When Cl_{O}-Hf_{Zr} in monoclinic O2Zr (P2_1/c) (charge 0, spin 1/2, on the O site with 3 Zr at a mean 2.09 Å, about C1 symmetry, nucleus: Hf with 6 O at 2.03 to 2.34 Å and 1 Cl at 2.42 Å, part of the defect, 4.63 Å from the atom with the most spin) is calculated with r2SCAN on HSE06 geometries, the site spin magnetisation (Voronoi-cell integration) is 0.001 electrons.

We ran r2SCAN+rVV10//rev-vdW-DF2 on the reaction Al(CH3)2Cl* + RuCl4* → Al(CH3)2Cl2* + RuCl3* on Al/Ru-terminated RuAl(110) (remark: the same calculation in rev-vdW-DF2 missed its lab check; the energy of spin polarization is rev-vdW-DF2's; close to its periodic image, so may depend on the cell's size; only an estimate, as no saddle converged; the slab's lower magnetic state isn't used; further bonds break past the saddle) and found that its activation barrier from reactants adsorbed at infinite separation is 1.48 eV.

We ran optB86b-vdW on r2SCAN geometries on Mn on C's site in Ti2CN (I41/amd) (an ordered alloy) (remark: not checked against measurements) and found that its heat of solution of manganese (references: bulk Mn, diamond-phase carbon) is 5.57 eV.

We ran transition-state theory on RPBE//r2SCAN+rVV10 on the etch step (*O)3Si(CH3) + HF(g) + HF(g) → (*O)3SiF + CH4(g) + HF(g) (HF replacing CH3, with a second HF as the proton's relay) on α-cristobalite SiO2(101) surface with 4.9 Si-CH3 groups per nm² (periodic slab with a lateral area of 1.63 nm²) (remark: r2SCAN+rVV10 missed its lab check on barriers) and found that its log10 of the forward rate constant (s⁻¹) at 25 °C, starting from the adsorbed reactant is -27.2, its log10 of the forward rate constant (s⁻¹) at 250 °C, starting from the adsorbed reactant is -10.7 and its log10 of the forward rate constant (s⁻¹) at 600 °C, starting from the adsorbed reactant is -1.9.

When cubic RuSi (Pm-3m) (tensile loading in the [210] direction, uniaxial stress state) is calculated with RPBE (remark: past the first instability in r2SCAN), the true stress at 7.5% elongation is 17.5 GPa, the true stress at 10% elongation is 21.3 GPa, the true stress at 12.5% elongation is 23.6 GPa, the true stress at 15% elongation is 24.9 GPa, the true stress at 17.5% elongation is 25.4 GPa and the true stress at 20% elongation is 24.6 GPa.

When the reaction Si-H + H2S → Si-SH + H2 of one molecule with one Si-H bond in hydrogenated amorphous silicon, with 10% H (modelled as H12Si108) (at one 1.5 Å bond picked for a low transition state, with the attacked Si bonded to 1 H and 3 Si, and the leaving H to 1 Si) is calculated with transition-state theory on r2SCAN+rVV10 (remark: not checked against measurements; a learned potential made the glass; other bonds change too; the highest of 3 saddles; includes the molecule's move from another atom, where it may react more easily; a higher saddle may lie on the way; the gap nearly closes, so one determinant may be unreliable; no tunnelling or back reaction), the common logarithm of the preexponential factor A in s⁻¹ (T = 25 °C, zero-point contribution included) is 15.0, the log10 of the first-order rate constant in s⁻¹ at 400 °C for a molecule adjacent to the bond is 6.2, the common logarithm of the preexponential factor A in s⁻¹ (T = 400 °C, zero-point contribution included) is 14.7, the log10 of the first-order rate constant in s⁻¹ at 900 °C for a molecule adjacent to the bond is 9.9 and the common logarithm of the preexponential factor A in s⁻¹ (T = 900 °C, zero-point contribution included) is 14.7.

When the elementary step CH3CNHCH* → CH3CNCH* + H* at the Co/Si-terminated (110) surface of CoSi2 is calculated with rev-vdW-DF2 (remark: not checked against measurements), the energy change of the surface reaction, each species adsorbed on its own is 0.09 eV.

We ran DD-PBE0 on HSE06 geometries on a Pt_{Al} center in wurtzite AlN (charge -1, spin 1, about Cs symmetry, nucleus: Al with 4 N at 1.82 to 1.90 Å, 3.04 Å from the atom with the most spin, mean of 2 alike) (remark: the isotropic part lacks core polarization) and found that its isotropic ²⁷Al HFCC is 6.22 MHz and its axial part b of the aluminum-27 hyperfine interaction (A∥ = A_iso + 2b) is 0.51 MHz.

We ran r2SCAN on an In atom (with a share of the trapped electrons; neighbours O at 2.10, 2.14, 2.25, 2.34 and 2.59 Å; nearest metal Ga at 2.91 Å; 1.86 Å from the defect) at an O vacancy with one H 2.6 Å away (charge -1; as H on metal; the missing O was bonded to 1 In and 2 Ga; the metals nearest to the vacant site are Ga at 1.4 Å, In at 1.9 Å, Ga at 2.1 Å, Zn at 3.1 Å and Ga at 3.4 Å) in amorphous phase of In-Ga-Zn-O with 1:4:1 cation stoichiometry (remark: a learned potential made the glass; metals trap two of the electrons, and in HSE06 such forms are almost never as stable as charge +1) and found that its s-electron gain inside the atomic sphere vs. the same atom with no defect is 0.05.

When a C_{O} center in rutile O2Sn (m = 0 μB (q = +4) and 1 μB (q = +3), metastable geometry for q = +4 and +3) is calculated with r2SCAN (remark: it has rearranged away from the named sites; one charge is never the lowest (negative U); the same atoms are lower as another defect; from an extrapolated curve; such barriers missed their lab check, and real ones can be far lower), the classical barrier to electron trapping by the defect in charge state +4, from configuration-coordinate curves is 0.03 eV, the nonradiative electron capture barrier in the Marcus approximation, charge state +4 before capture is 0.03 eV and the E_b (Marcus), hole capture, q = +3 is 0.02 eV.

We ran HSE06 on an O vacancy near the SiO2 interface on the polar faces of 4H-SiC (model 3) (0.6 Å into the amorphous SiO2 from interface 2, the C face, (000-1), of 4H-SiC against SiO2, at a site bonded to 1 C + 1 Si, Fermi level at the VBM of 4H-SiC, against O2 molecules) (remark: one site in one model; not converged with the cell's size; not checked against measurements) and found that its E_form(q = +2) is 3.99 eV and its E_form(q = 0) is 2.02 eV.

When the gas-phase ion-pair formation e⁻ + Ni(Me-amd)2 → Ni(Me-amd)⁺ + Me-amd⁻ + e⁻ (Me-amd: N,N'-dimethylacetamidinato) is calculated with PBE0-D3(BJ)//ωB97X-D3(BJ) (remark: not checked against measurements), the thermochemical threshold E_th(0 K) is 8.22 eV.

We ran HSE06 on monoclinic Hf0.5Zr0.5O2 (P21/c) alloyed with Zn and W at 6.25% and 6.25% of the metal sites, respectively (zero stress, one Hf14Zr14Zn2W2O64 special quasirandom structure (SQS)) and found that its direction-averaged clamped-strain static permittivity is 19.8, its lowest eigenvalue of the clamped static dielectric tensor is 16.5, its intermediate principal value of the clamped static dielectric tensor is 20.8 and its highest principal static relative permittivity at constant strain is 22.1.

We ran HSE06 (partly with r2SCAN force constants) + T-matrix and Boltzmann transport on an As_{Hf} center in monoclinic HfO2 (direction-averaged, defect charge +1, carrier-phonon scattering not included) (remark: the same calculation in r2SCAN missed its lab check on dopants that give free carriers; the defect's scattering is probably a little low; the host's anharmonic force constants fit less well than usual) and found that its defect concentration for a 10% reduction in lattice thermal conductivity at 300 K is 5.7e+19 cm⁻³ and its defect concentration for a 50% reduction in lattice thermal conductivity at 300 K is 9.5e+20 cm⁻³.

We ran HSE06 ΔSCF on an O atom (bonded to 1 H at 0.97 Å and 2 Ga at 1.91 to 1.98 Å; bonded to the added H; 3.5 Å into the amorphous InGa3Zn2O8 from the interface) at an O vacancy with added 2 H (charge +2; 5.9 Å into the amorphous InGa3Zn2O8 from the interface) in a stack of amorphous HfO2 on amorphous InGa3Zn2O8 (remark: atoms' shifts narrowly missed their lab check; one small model of the interface; includes a wider rearrangement of the stack; atoms move off their sites; the passivant doesn't stay bonded at the defect) and found that its O 1s core-level shift relative to the same atom in the defect-free structure is 2.26 eV.

When a Gd_{In} center in zinc-blende InSb (F-43m) (each chemical potential set to the energy per atom of the pure element) is calculated with HSE06 (remark: an unsure finite-size correction; the guest's 4f shell is frozen; not checked against measurements), the ΔH_f (E_F = E_VBM + E_g/2) is -0.58 eV, the thermodynamically stable charge state at E_F = E_VBM + E_g/2 is 0.00 e and the defect formation energy ΔH_D,q (q = 0, E_F = E_V) is -0.58 eV.

We ran HSE06 ΔSCF on r2SCAN+rVV10 geometries on an F atom (in CF; bonded to C) of reacted CF2 (split into CF (on Al and O) and F (on Al)) on amorphous Al2O3 with 7.2 F atoms/nm² (adsorbed at an areal density of 0.90/nm²) (remark: not checked against measurements; one small patch, and a learned potential made the glass; the surface is metastable, as it has a lower form; other products may be lower) and found that its ΔBE(F 1s) vs. F bonded to C in CF2(g) is -1.51 eV.

When a Ga_{P} center in hexagonal MoP (P-6m2) (chemical potentials bounded by the elemental phases or spontaneous vacancy formation, competing compounds not considered) is calculated with RPBE on r2SCAN geometries (remark: not checked against measurements), the heat of solution of bulk gallium at the Mo-rich limit is 0.23 eV and the heat of solution of bulk gallium at the P-rich limit is 1.49 eV.

We ran HSE06-D3(BJ)//r2SCAN+rVV10 on the reaction H* + H* → H2(g) (recombinative desorption) at two neighbouring top atoms (Ga-H and Ga-H) on H-covered Al0.5Ga0.5N(0001) (H atop 3 of 4 outermost atoms, 1.02 nm² lateral cell) (remark: its k-points omit Γ, so the gap may be too wide; one random arrangement of the alloy) and found that its slab LUMO energy relative to vacuum after the reaction step (any gaseous product removed) is -3.90 eV.

When the gas-phase ligand exchange Ti(N(CH3)2)2Cl2 + SiH2Cl2 → Ti(N(CH3)2)Cl3 + SiH2ClN(CH3)2 is calculated with PBE0-D3(BJ)//ωB97X-D3(BJ) (remark: not checked against measurements; a lower saddle may exist), the H(TS) − ΣH(isolated starting reactants) at 298 K for step 1 of 2 on the singlet path is 9.2 kJ/mol.

When C_{O}-Si_{Hf} in ordered Hf0.5Zr0.5O2 (Pc) (polar orthorhombic phase, Hf and Zr in alternate (001) planes, charge +1, spin 1/2, on the O site with 2 Hf and 1 Zr at a mean 2.11 Å, about C1 symmetry, nucleus: Si with 3 O at 1.65 to 1.70 Å and 1 C at 1.85 Å, part of the defect, 1.85 Å from the atom with the most spin) is calculated with HSE06, the site spin magnetisation (Voronoi-cell integration) is 0.028 electrons, the l = 0 projected spin population in the atom's PAW sphere is -0.005 electrons, the PAW-sphere p spin population of the atom is 0.001 electrons and the integrated d spin density inside the atomic PAW sphere is 0.011 electrons.

We ran LAK on r2SCAN geometries on an O atom (bonded to 2 In and 1 Zn; 2.74 Å from the defect) at an O vacancy holding one H (charge +1; as H on metal; the missing O was bonded to 2 In and 2 Zn; nearest metals Zn at 1.9 Å, In at 2.1 Å, Zn at 2.6 Å, In at 3.0 Å and In at 3.6 Å) in amorphous In-Zn oxide (In:Zn = 1:1) (remark: such values missed their lab check; a learned potential made the glass) and found that its NQCC C_Q for ¹⁷O is 3.08 MHz.

We ran ωB97M-V/C-PCM//B3LYP-D4 with no outer waters and a literature proton hydration energy on the aqueous equilibrium C4H6O5 ⇌ C4H5O5⁻ + H⁺ (ligand, in any protonation state: L-malate) (remark: the same calculation in ωB97M-V/SMD missed its lab check) and found that its ionisation constant pKa at 25 °C is 4.6.

When a shorted capacitor of wurtzite Al0.86Sc0.14N (0001) between Ta-ended TaN(111) electrodes (8 cation planes thick, ordered alloy with zigzag chains of the rarer cation, rock-salt TaN strained to fit the film, abrupt single-domain model) is calculated with LDA on r2SCAN+rVV10 geometries (remark: not checked against measurements; an electrode reconstructed), the E_z in the film (+z along the out-of-plane polarization) is 0.9 MV/cm.